Task: estimate the r2SCAN on r2SCAN+rVV10 geometries result for the reaction Nb-O + NH3 → Nb-NH2 + H-O of one molecule with one Nb-O bond in Nb$_2$O$_5$ in non-crystalline form (at the bond with the lowest transition state found) (remark: barely checked against measurements; a learned potential made the glass; probably about 0.2 eV too low, to judge by coupled cluster on molecules; the search is unsure in glasses with a metal).
Answer: E$_{TS}$ − E(lowest state of the molecule beside the bond) 1.20 eV

Q: What does HISS + transition-state theory with r2SCAN prefactors give for hydrogen interstitial (H_i) in amorphous In-Sn oxide with In:Sn = 9:1 (mean over samples) (remark: a learned potential made the glass; the activation energy is too high, to judge by measurements on In-Ga-Zn oxides)?
A: The diffusion activation energy of the defect (charge state +1, 100–400 °C) is 1.26 eV.

Task: estimate the r2SCAN+rVV10 result for the band of the antisymmetric C-H stretch of CH3 bonded to O (2 modes per cell) at the reacting site after the step MeOH → OMe* + H* (MeOH dissociates at a bond to H) on Ru(0001), with a quarter layer of O in hcp hollows (2×2) (1.0 nm² cell) (remark: not checked against measurements; the product may have lower forms).
Answer: absolute IR intensity A per cell (E-field perpendicular to the surface) 0.0 km/mol

Task: estimate the DFT (r2SCAN) result for a Si vacancy near the interface of SiO2 on the polar faces of 4H-SiC (model 3) (5.8 Å into the 4H-SiC from interface 1, the Si face, (0001), of 4H-SiC against SiO2, at a site bonded to 4 C) (remark: one site in one model; the defect moves or rebonds away from this site; the same calculation in HSE06 missed its lab check).
Answer: effective correlation energy U (negative for negative-U behavior), charge state -1 0.69 eV

Task: estimate the r2SCAN+rVV10 result for the reaction Si-H + H2 → Si-H + H2 of one molecule with one Si-H bond in hydrogenated amorphous silicon carbonitride (SiCN:H) with 21% H (modelled as Si46N32C26H28) (at one 1.46 Å bond picked for a low product, with the attacked Si bonded to 1 H, 2 N and 1 C, and the leaving H to 1 Si) (remark: this method missed its lab check on reaction energies; the glass is a bond-switching model; this glass's gap and easiest reactions may be those of defects; an exchange, so it measures only a rearrangement of the glass).
Answer: final-state energy relative to the free reactant molecule and pristine glass (by-product in the gas phase, negative if exoergic) 0.00 eV

Task: estimate the r2SCAN on HSE06 geometries result for the point defect Si$_{\mathrm{B}}$ in h-boron nitride (#194) (at the measured lattice, charge 0, spin 1/2, about C3v symmetry, nucleus: B with 3 N at 1.43 to 1.46 Å, 2.63 Å from the atom with the most spin, mean of 6 alike).
Answer: C$_Q$(¹¹B) 3.71 MHz and atomic spin population (Voronoi partitioning) 0.008 electrons

Q: What does ωB97X-D3(BJ) give for the product complex of the gas-phase abstraction Co(tmeda)Cl2 + OH → Co(CH3N(CH3)CH2CHN(CH3)CH3)Cl2 + H2O (triplet; tmeda: tetramethylethylenediamine) (remark: spin-contaminated)?
A: The distance between the C and H atoms whose bond is broken in the reaction is 4.71 Å, the Mayer bond order for the carbon–hydrogen bond that undergoes cleavage in the reaction is 0.00, the distance between the O and H atoms that become bonded in the reaction is 0.97 Å and the Mayer bond index of the O-H bond that the reaction creates is 0.95.

Q: What does r2SCAN-D4/SMD//B3LYP-D4 with 12 explicit outer waters give for aqueous [MoO$_3$F(H$_2$O)$_2$]⁻ + H⁺ + e⁻ → [MoOF(OH)$_3$(H$_2$O)]⁻ (remark: the method's mean absolute error on like measurements is 0.30 V)?
A: The standard redox potential (vs. SHE) is -0.27 V.

Task: estimate the PBEsol ΔSCF on r2SCAN+rVV10 geometries result for an N atom (in C11H24N3Zr; bonded to 2 C and Zr; accepting an H bond from O; one of 2 alike) of reacted ZrCp(NMe2)3 (turned into C11H24N3Zr (with H from the slab, on O)) on amorphous Al$_2$O$_3$ surface at a coverage of 7.2 OH per nm² (coverage 0.45 per nm²) (remark: its lab check passed, but had no case like this; one small patch, and a learned potential made the glass; the surface is metastable, as it has a lower form; other products may be lower).
Answer: N 1s core ionization energy (relative to the vacuum level of the surface with no adsorbate, calibrated using one experimental peak) 403.10 eV

Q: What does DFT (r2SCAN) give for zirconium (#194) (in shear on (10-10) along [-12-10], other stresses relaxed)?
A: The ρv² of the slowest elastic wave under 7.9% shear strain is 15.8 GPa.

Task: estimate the HSE06 ΔSCF on r2SCAN+rVV10 geometries result for a C atom (in C5H12CuNO; bonded to 2 H, N and C) of the adsorbed product of the step O-H* + Cu(dmap)2 → O-Cu(dmap)* + Hdmap (dmap = 1-dimethylamino-2-propoxo) on α-cristobalite SiO$_2$(101) slab with single (Q3) silanols at a coverage of 4.9 nm⁻² (coverage 0.61 per nm²) (remark: not checked against measurements; the product may have lower forms).
Answer: shift in C 1s core ionisation energy relative to carbon attached to 4 H in CH$_4$ gas 1.13 eV

Task: estimate the DFT-PBEsol result for polar o-HfO$_2$ with 6.25% of the cations replaced by Ce (clamped to the polar phase's (001) plane at +1% biaxial strain, in its own lowest orientation, one quasi-random Hf30Ce2O64 cell) (remark: not checked against measurements).
Answer: energy difference from the polar Pca2_1 film, E − E$_{film}$(Pca2_1) -4.5 meV per formula unit

Q: What does DD-r2SCAN + one-dimensional multiphonon theory with HSE06 coupling give for V$_{\mathrm{Si}}$–H$_{\mathrm{i}}$ in β-trisilicon tetranitride (net spin 1 μB at charge 0 and 0 μB at charge -1) (remark: from an extrapolated curve; near or past the s-wave limit, so it only shows fast capture; such values missed their lab check badly, and real capture can be far faster)?
A: The direct multiphonon hole capture cross-section at 300 K, charge state -1 is 1.8e-14 cm².

Q: What does DD-PBE0 on HSE06 geometries give for In on Sn's site in rutile SnO2 (P42/mnm) (charge 0, spin 1/2, about Cs symmetry, nucleus: Sn with 6 O at 2.06 to 2.08 Å, 3.69 Å from the atom with the most spin) (remark: the isotropic part lacks core polarization)?
A: The ¹¹⁹Sn isotropic hyperfine parameter is 11.6 MHz and the axial component b of the tin-119 hyperfine tensor (A∥ = A$_{iso}$ + 2b) is -0.45 MHz.

Task: estimate the ωB97X-D3(BJ) result for the transition state of the gas-phase silylation Rh(hfac)(CO)2 + SiH2Cl2 → Rh(SiHCl2)(CO)2 + Hhfac (singlet path, step 1 of 2; Hhfac: hexafluoroacetylacetone (enol), hfac: hexafluoroacetylacetonate).
Answer: distance between the Rh and O atoms whose bond is broken in the reaction 2.04 Å, Mayer bond order for the rhodium–oxygen bond that undergoes cleavage in the reaction 0.67, distance between the H and Si atoms whose bond is broken in the reaction 1.57 Å, Mayer bond order for the hydrogen–silicon bond that undergoes cleavage in the reaction 0.62, distance between the Rh and Si atoms that become bonded in the reaction 2.54 Å and Mayer bond index of the Rh-Si bond that the reaction creates 0.49

Q: What does r2SCAN molecular dynamics give for a PKA on the Se sublattice of tungsten(IV) selenide (2H polytype, bonded to 3 W, 150-atom cell at 0 K, at r2SCAN+rVV10's lattice, kicked along [0.8 -1 0.2 -0.14], 60° from pointing at a bonded neighbour, on a line that passes 1.5 Å from the Se atom 3.0 Å ahead) (remark: not checked against measurements)?
A: The stored energy of the relaxed damage for a recoil energy of 15.7 eV is 6.76 eV and the stored energy of the relaxed damage for a recoil energy of 17.2 eV is 6.83 eV.

Task: estimate the HSE06 on r2SCAN geometries result for 3C-SiC (F-43m) with V on 6.25% of the Si sites (3.0×10²¹ cm⁻³) (periodic array of neutral dopants, at the undoped r2SCAN lattice, site symmetry -42m, no spin-orbit coupling) (remark: not checked against measurements; another form is close in energy, and other methods may prefer it).
Answer: cell volume times rms matrix element of the dopant potential between conduction states separated by 1.44 Å⁻¹ and lying 0.00 eV from the band edge 4 eV Å³

Task: estimate the DFT (r2SCAN) result for the point defect Rh$_{\mathrm{Mg}}$ in normal spinel magnesium aluminium oxide (remark: the spin is unsure).
Answer: local magnetic moment on the Rh atom in charge state +2, within its PAW sphere 0.68 Bohr magnetons, local magnetic moment on the Rh atom in charge state +1, within its PAW sphere 1.46 Bohr magnetons, local magnetic moment on the Rh atom in charge state 0, within its PAW sphere 2.29 Bohr magnetons and local magnetic moment on the Rh atom in charge state -1, within its PAW sphere 1.65 Bohr magnetons

Q: What does PBEsol on r2SCAN geometries give for an Mg atom occupying an Ru site in amorphous Ru$_{50}$Ti$_{50}$ (mean over sites) (remark: the same calculation in r2SCAN missed its lab check; a learned potential made the glass; only 2 sites gave a value; sites were chosen for an easy hop of the host's atom)?
A: The ΔE$_a$ vs Ru self-diffusion, vacancy hop (barrier difference − binding) is -0.18 eV.

Task: estimate the optB88-vdW//rev-vdW-DF2 result for the reaction Pt(CH3)2(CO)2* → Pt(CH3)(CO)2* + CH3* on Si-terminated PtSi(011) (axes b < a < c) precovered with 2.5 H per nm² (1.58 nm² cell) (remark: the same calculation in rev-vdW-DF2 missed its lab check on clean surfaces' barriers; it may split as it lands).
Answer: barrier height from the adsorbed reactant to the transition state 0.23 eV

Task: estimate the LAK on r2SCAN geometries result for 4H-SiC (P63mc) doped with 7.6×10²⁰ cm⁻³ Se (1.56% of the C sublattice) (periodic array of neutral dopants, site beside 4 Si (hexagonal), at the undoped r2SCAN lattice, site symmetry m, no spin-orbit coupling) (remark: not checked against measurements; another form is close in energy, and other methods may prefer it; other states lie between the host-like edges).
Answer: calculated doped-minus-undoped band gap difference using the host-like band edges -0.049 eV

Task: estimate the ωB97M-V//ωB97X-D3(BJ) result for an intermediate of the gas-phase ligand exchange NiCl2 + Ga(CH3)3 → Ni(CH3)Cl + Ga(CH3)2Cl (triplet, with both the old and the new bonds) (remark: not checked against measurements).
Answer: H − H(separated reactants) at 298 K -90.6 kJ mol⁻¹

Q: What does DFT (r2SCAN) give for interstitial F at the metastable form of the coincidence interface of C54 TiSi2(001) with N-terminated TiN(111) (one solute atom per 1.38 nm², matched at 7:19 surface cells, rotated by 4.2°, TiN strained by -3.1% and -3.6%, with a the shortest axis and c the longest) (remark: not checked against measurements; an idealized interface, with no sites tried inside the TiN; the clean interface may be only metastable; the fracture surfaces are metastable; the host has moments that may be an artifact; the conductor would break within itself first)?
A: The free-surface segregation energy (interstitial, bulk TiSi$_2$ reference, solute on the TiN fracture face, negative = binding) is -3.76 eV.

Q: What does hybrid DFT (HSE06) give for substitutional N on an O site near the amorphous SiO$_2$/amorphous InGaZnO$_4$ interface (2.5 Å into the amorphous InGaZnO4 from interface 1, at a site bonded to 1 Ga + 1 In + 1 Zn) (remark: one site in one model)?
A: The net spin moment of the cell at charge 0 is 1 Bohr magnetons, the d(N–Ga), shortest bond of the N atom, q = 0 is 1.911 Å, the IAO partial charge on N (charge state 0) is -0.66 e and the largest Hirshfeld atomic magnetic moment, on N, in charge state 0 is 0.81 Bohr magnetons.